Computed values

[HSE06 with r2SCAN's spin-orbit shift] GeH on InSe: calculated bandgap of InSe = 2.39 eV, calculated bandgap of GeH = 1.95 eV
[r2SCAN+rVV10] Ru(0001)–MgTiO3(0001) interface (remark: this method failed a lab check: a work of adhesion's change between two substrates): work of separation = 1.03 J/m², effective work of adhesion min(W_sep, 2γ_metal) = 1.03 J/m², contact angle (CA) = 133 °
[r2SCAN+rVV10 with HSE06 band edges] BAs(110) with a PrSF(001) overlayer (remark: 4f levels left out): valence band offset ΔEv (positive if lower in BAs) = -2.16 eV, conduction band offset ΔEc (positive if lower in BAs) = -1.83 eV
[r2SCAN+rVV10 with HSE06 band edges] CuInSe2(110) with a Li2Te(110) overlayer: valence band offset ΔEv (positive if lower in CuInSe2) = -0.528 eV, conduction band offset ΔEc (positive if lower in CuInSe2) = 1.65 eV
[r2SCAN+rVV10] I-42d MgGeP2(110) on F-43m AlP(110): work of separation = 2.01 J/m², minimum atom–atom distance between film and substrate = 2.33 angstrom, dipole potential step across the interface = -0.323 eV
[r2SCAN+rVV10 with HSE06 band edges] Ru(0001)–SnO2-terminated BaSnO3(001) interface: n-type barrier height = -0.113 eV
[r2SCAN+rVV10 with HSE06 band edges] ZnPS3/WSe2 bilayer (remark: this method failed a lab check: barrier for holes): valence band offset ΔEv (positive if lower in ZnPS3) = 1.53 eV
[r2SCAN+rVV10 with HSE06 band edges] Fm-3m ZrO2(111) on F-43m BP(110): valence band offset ΔEv (positive if lower in BP) = -3.01 eV, conduction band offset ΔEc (positive if lower in BP) = 0.0344 eV